Calculated properties

Bi2O3 [P-421c, tetragonal] / sX-LDA / onset of strong absorption (10 per μm): 3.545 eV / reflectance at 589 nm: 18.50 % / refractive index at 589 nm: 2.510 / extinction coefficient at 589 nm: 0.000 / refractive index at 193 nm: 2.237 / extinction coefficient at 193 nm: 1.503 [experiment: Bi2O3 (α (bismite), P21/c): refractive index 2.42 (at 589 nm)]
AlSCl [R3m, rhombohedral] / HSE06+D3 / onset of strong absorption (10 per μm): 6.104 eV / reflectance at 589 nm: 10.04 % / refractive index at 589 nm: 1.928 / extinction coefficient at 589 nm: 0.000 / refractive index at 193 nm: 2.715 / extinction coefficient at 193 nm: 0.281
ZnSeO4 [I41/a] / TM / onset of strong absorption (10 per μm): 4.012 eV / reflectance at 589 nm: 12.66 % / refractive index at 589 nm: 2.105 / extinction coefficient at 589 nm: 0.000 / refractive index at 193 nm: 2.148 / extinction coefficient at 193 nm: 0.543
CaLa2HfO6 [R-3, rhombohedral] / MS2 / onset of strong absorption (10 per μm): 5.133 eV / reflectance at 589 nm: 13.50 % / refractive index at 589 nm: 2.162 / extinction coefficient at 589 nm: 0.000 / refractive index at 193 nm: 2.484 / extinction coefficient at 193 nm: 1.201
ordered Sn0.75Ge0.25Te [P2/c, monoclinic], uniaxial ε_[001] = +3%, ε⊥ = 0 / HSE06 / onset of strong absorption (10 per μm): 1.018 eV / reflectance at 589 nm: 71.17 % / refractive index at 589 nm: 4.354 / extinction coefficient at 589 nm: 5.634 / refractive index at 193 nm: 1.331 / extinction coefficient at 193 nm: 1.629
SnPbMg2Se2Te2 [P3m1, trigonal] / SCAN / onset of strong absorption (10 per μm): 2.246 eV / reflectance at 589 nm: 33.63 % / refractive index at 589 nm: 3.746 / extinction coefficient at 589 nm: 0.225 / refractive index at 193 nm: 1.623 / extinction coefficient at 193 nm: 1.570
CaGa2Te4 [P-42m, tetragonal] / HSEsol / onset of strong absorption (10 per μm): 2.821 eV / reflectance at 589 nm: 23.68 % / refractive index at 589 nm: 2.881 / extinction coefficient at 589 nm: 0.195 / refractive index at 193 nm: 1.812 / extinction coefficient at 193 nm: 1.814
CaTiO3 [P4/mbm, tetragonal] / mBJ / onset of strong absorption (10 per μm): 3.708 eV / reflectance at 589 nm: 15.83 % / refractive index at 589 nm: 2.321 / extinction coefficient at 589 nm: 0.000 / refractive index at 193 nm: 1.621 / extinction coefficient at 193 nm: 1.097 [experiment: CaTiO3 (perovskite, orthorhombic, Pnma): refractive index 2.3 (single crystal, at 589 nm, mean of the principal indices)]
ordered Ba0.5Ca0.5O [P4/nmm, tetragonal] / r²SCAN / onset of strong absorption (10 per μm): 4.577 eV / reflectance at 589 nm: 11.31 % / refractive index at 589 nm: 2.013 / extinction coefficient at 589 nm: 0.000 / refractive index at 193 nm: 2.460 / extinction coefficient at 193 nm: 1.004
Sc2VAsO8 [Amm2, orthorhombic], +1.5% biaxial strain parallel to (001) / evGW0@r2SCAN / onset of strong absorption (10 per μm): 6.738 eV / reflectance at 589 nm: 8.781 % / refractive index at 589 nm: 1.842 / extinction coefficient at 589 nm: 0.000 / refractive index at 193 nm: 2.375 / extinction coefficient at 193 nm: 0.037
Ag2Bi2ZrO4Se2 [I4/mmm], -1.5% biaxial strain in the (001) plane / HSE06 / onset of strong absorption (10 per μm): 2.087 eV / reflectance at 589 nm: 34.52 % / refractive index at 589 nm: 3.774 / refractive index at 193 nm: 1.811 / extinction coefficient at 193 nm: 2.003
Al5InSb2As4 [P3m1, trigonal] / r²SCAN / onset of strong absorption (10 per μm): 2.547 eV / reflectance at 589 nm: 32.32 % / refractive index at 589 nm: 3.629 / extinction coefficient at 589 nm: 0.146 / refractive index at 193 nm: 1.147 / extinction coefficient at 193 nm: 2.566
Ag2YAsO4 [P2/m, monoclinic] / r²SCAN / onset of strong absorption (10 per μm): 1.959 eV / reflectance at 589 nm: 32.90 % / refractive index at 589 nm: 3.321 / extinction coefficient at 589 nm: 1.061 / refractive index at 193 nm: 1.870 / extinction coefficient at 193 nm: 1.426
ordered ZnInAsSe0.5S0.5 [Pm, monoclinic], shear strain of +1.12% between the [100] and [010] directions / PBE0 / onset of strong absorption (10 per μm): 3.197 eV / reflectance at 589 nm: 24.28 % / refractive index at 589 nm: 2.938 / extinction coefficient at 589 nm: 0.112 / refractive index at 193 nm: 2.476 / extinction coefficient at 193 nm: 2.539
InAlCl6 [C2], +1.5% uniaxial strain along [100] / rev-vdW-DF2 / onset of strong absorption (10 per μm): 3.904 eV / reflectance at 589 nm: 11.31 % / refractive index at 589 nm: 2.014 / extinction coefficient at 589 nm: 0.000 / refractive index at 193 nm: 2.239 / extinction coefficient at 193 nm: 0.404
Zr2N2Te [Immm, orthorhombic], ε_biax = +3% in the (001) plane, all other strains zero / r2SCANh / onset of strong absorption (10 per μm): 2.857 eV / reflectance at 589 nm: 28.07 % / refractive index at 589 nm: 3.253 / extinction coefficient at 589 nm: 0.050 / refractive index at 193 nm: 1.887 / extinction coefficient at 193 nm: 1.450
Sb2S3 [R-3c, rhombohedral] / r2SCAN-L / onset of strong absorption (10 per μm): 1.976 eV / reflectance at 589 nm: 39.21 % / refractive index at 589 nm: 4.238 / extinction coefficient at 589 nm: 0.669 / refractive index at 193 nm: 1.327 / extinction coefficient at 193 nm: 1.737 [experiment: Sb2S3 (amorphous): refractive index 3.148 (at 633 nm, ellipsometry)]
Al4CO4 [Cmc21, orthorhombic] / DD-RSH-CAM / onset of strong absorption (10 per μm): 7.292 eV / reflectance at 589 nm: 6.465 % / refractive index at 589 nm: 1.682 / extinction coefficient at 589 nm: 0.000 / refractive index at 193 nm: 1.938 / extinction coefficient at 193 nm: 0.000 [experiment: Al4CO4 (orthorhombic): refractive index 1.985 (at 589 nm, least principal value)]
Pd2SnS6 [C2/m, monoclinic] / TM / onset of strong absorption (10 per μm): 1.158 eV / reflectance at 589 nm: 51.24 % / refractive index at 589 nm: 4.034 / extinction coefficient at 589 nm: 2.784 / refractive index at 193 nm: 1.964 / extinction coefficient at 193 nm: 1.552
4H-ZnS, -0.5% biaxial strain parallel to (11-20) / DD-PBE0 / onset of strong absorption (10 per μm): 4.657 eV / reflectance at 589 nm: 16.59 % / refractive index at 589 nm: 2.374 / extinction coefficient at 589 nm: 0.000 / refractive index at 193 nm: 3.143 / extinction coefficient at 193 nm: 1.317 [experiment: unstrained ZnS (cubic, F-43m): refractive index 2.35 (at 633 nm, bulk, mean index)]
Xe [Fm-3m, cubic] / HSE06+D3 / onset of strong absorption (10 per μm): 8.012 eV / reflectance at 589 nm: 3.352 % / refractive index at 589 nm: 1.448 / extinction coefficient at 589 nm: 0.000 / refractive index at 193 nm: 1.617 / extinction coefficient at 193 nm: 0.000 [experiment: Xe (solid, Fm-3m): refractive index 1.49 (40 K)]
Cd3GeS3Te [Amm2, orthorhombic] / revTPSS / onset of strong absorption (10 per μm): 2.125 eV / reflectance at 589 nm: 32.48 % / refractive index at 589 nm: 3.590 / extinction coefficient at 589 nm: 0.448 / refractive index at 193 nm: 1.784 / extinction coefficient at 193 nm: 1.997
LiAgCrO4 [I-4, tetragonal], +3.6% [001] uniaxial strain / evGW@r2SCAN / onset of strong absorption (10 per μm): 5.716 eV / reflectance at 589 nm: 9.541 % / refractive index at 589 nm: 1.894 / extinction coefficient at 589 nm: 0.000 / refractive index at 193 nm: 1.933 / extinction coefficient at 193 nm: 1.576
ordered Mg0.25Cd0.5Hg0.25S [I-42m, tetragonal], -0.8% [100] uniaxial strain / PBE0-1/3 / onset of strong absorption (10 per μm): 3.943 eV / reflectance at 589 nm: 14.20 % / refractive index at 589 nm: 2.210 / extinction coefficient at 589 nm: 0.000 / refractive index at 193 nm: 2.371 / extinction coefficient at 193 nm: 0.672